| Crystal | Case | Theory | Remark | Result |
|---|---|---|---|---|
| Ge(OH)3-OSi(OH)3 + H2O (aqueous Ge–O cleavage, SiGe oxide cluster model) | 3 further explicit waters, in pure water, associative path | ωB97M-V/C-PCM//B3LYP-D4 | this method missed its lab check | Gibbs energy barrier at 25 °C (largest rise from the reactants or any minimum reached first) 56.6 kJ/mol; log10 of the Eyring rate per bond in s⁻¹ (25 °C, in pure water) 2.9 |
| the aqueous cleavage of the B-N bond of B(OH)2-NHBH2 (a cluster model of boron nitride) by acid hydrolysis with H3O⁺ | 3 further explicit waters, etchant at 1 mol/L, an alternative to the lowest path found, associative path | r2SCAN-D4/SMD//B3LYP-D4 | this method missed its lab check; probably too high, as the hydronium must stay beside the bond | Gibbs energy barrier at 25 °C (largest rise from the reactants or any minimum reached first) 98.5 kJ/mol |
| wet-etch reaction in which aqueous H3O⁺ hydrolyzes the P-O bond of PO(OH)2-OSi(OH)3 (a molecular model of phosphosilicate glass) | 3 further explicit waters, etchant at 1 mol/L, associative path | ωB97M-V/SMD//B3LYP-D4 | this method missed its lab check; probably too high, as the hydronium must stay beside the bond | Gibbs energy barrier at 25 °C (largest rise from the reactants or any minimum reached first) 123.3 kJ/mol; log10 of the Eyring rate per bond in s⁻¹ (25 °C, 1 mol/L of etchant) -8.8; log10 of the second-order Eyring rate constant per bond in L mol⁻¹ s⁻¹ (25 °C, dilute limit) -8.8 |
| the aqueous oxidation of the Ge-Si bond of Ge(SiH3)(OH)2-SiH3 (a cluster model of SiGe) by HO2⁻ | no further explicit waters, etchant at 1 mol/L, an alternative to the lowest path found, multistep oxidation | ωB97M-V/C-PCM//B3LYP-D4 | this method missed its lab check; with so few waters the separated reactants lie too high, so the etchant seems too reactive; ωB97M-V's barriers for Ge and SiGe are far above those from measured etch rates | Gibbs energy barrier at 25 °C (largest rise from the reactants or any minimum reached first) 42.8 kJ/mol |
| the aqueous cleavage of the Si-Si bond of Si(SiH3)(NH2)(OH)-SiH3 (a cluster model of silicon with nitrogen) by OH⁻ | 3 further explicit waters, etchant at 1 mol/L, associative path | r2SCAN-D4/SMD//B3LYP-D4 | this method missed its lab check | Gibbs energy barrier at 25 °C (largest rise from the reactants or any minimum reached first) 51.6 kJ/mol; log10 of the Eyring rate per bond in s⁻¹ (25 °C, 1 mol/L of etchant) 3.7 |
| cleavage of the Si–O bond by HF in water for the Si(OSiH3)F2-OSiH3 cluster model of SiO2 | 2 further explicit waters, etchant at 1 mol/L, associative path | ωB97M-V/SMD//B3LYP-D4 | this method missed its lab check; rough, as its top isn't a saddle | Gibbs energy barrier at 25 °C (largest rise from the reactants or any minimum reached first) 42.7 kJ/mol; log10 of the Eyring rate per bond in s⁻¹ (25 °C, 1 mol/L of etchant) 5.3; log10 of the second-order Eyring rate constant per bond in L mol⁻¹ s⁻¹ (25 °C, dilute limit) 5.3 |
| aqueous oxidation of the Si-C bond of Si(OSiH3)3-CH3 (a cluster model of a low-k organosilicate) by peracetic acid | 3 further explicit waters, etchant at 1 mol/L, multistep oxidation | LC-ωPBE-D3(BJ)/SMD//B3LYP-D4 | this method missed its lab check | Gibbs energy barrier at 25 °C (largest rise from the reactants or any minimum reached first) 192.0 kJ/mol; log10 of the Eyring rate per bond in s⁻¹ (25 °C, 1 mol/L of etchant) -20.8 |
| neutral aqueous hydrolysis of Si(OH)3-H at the Si–H bond | 3 further explicit waters, in pure water, an alternative to the lowest path found, associative path | DLPNO-CCSD(T)/CBS//B3LYP-D4 plus ωB97M-V/SMD solvation | this method missed its lab check | Gibbs energy barrier at 25 °C (largest rise from the reactants or any minimum reached first) 119.8 kJ/mol |
| the aqueous cleavage of the Ge-Si bond of Ge(OSiH3)3-SiH3 (a cluster model of SiGe under its native oxide) by HF | 3 further explicit waters, etchant at 1 mol/L, an alternative to the lowest path found, associative path | LC-ωPBE-D3(BJ)/SMD//B3LYP-D4 | this method missed its lab check; ωB97M-V's barriers for Ge and SiGe are far above those from measured etch rates | Gibbs energy barrier at 25 °C (largest rise from the reactants or any minimum reached first) 204.6 kJ/mol |
| wet-etch step in which aqueous OH⁻ cleaves SiCl(OH)2-Cl at the Si-Cl bond | 3 further explicit waters, etchant at 1 mol/L, an alternative to the lowest path found, associative path | DLPNO-CCSD(T)/CBS//B3LYP-D4 plus ωB97M-V/SMD solvation | this method missed its lab check | Gibbs energy barrier at 25 °C (largest rise from the reactants or any minimum reached first) 56.3 kJ/mol |
| cleavage of the Si–O bond by H2SO4 in water for the SiF3-OSi(OH)3 cluster model of SiO2 | 3 further explicit waters, etchant at 1 mol/L, its parts already together, an alternative to the lowest path found, associative path | r2SCAN-D4/SMD//B3LYP-D4 | this method missed its lab check; rough, as a constrained structure stands in for a saddle | Gibbs energy barrier at 25 °C (largest rise from the reactants or any minimum reached first) 53.4 kJ/mol |
| aqueous cleavage of the In-O bond of In(OH)2(H2O)-OSi(OH)3 (a cluster model of a silicate of In) by acid hydrolysis with H3O⁺ | 3 further explicit waters, etchant at 1 mol/L, hydrolysis | ωB97M-V/C-PCM//B3LYP-D4 | this method missed its lab check; the metal has fewer neighbors than in many solids, so may react far more easily than its film; the metal may hold too few waters; ωB97M-V's barriers on metals are below measured ones; forms with a further bridge, which can be much lower, were left out | Gibbs energy barrier at 25 °C (largest rise from the reactants or any minimum reached first) 49.8 kJ/mol; log10 of the Eyring rate per bond in s⁻¹ (25 °C, 1 mol/L of etchant) 4.1 |